According to HSE, Cu₂Ag₇ (R3̄) (remark: doubtful: it includes the strain energy of another functional's geometry) has an E_form of 0.06 eV/atom.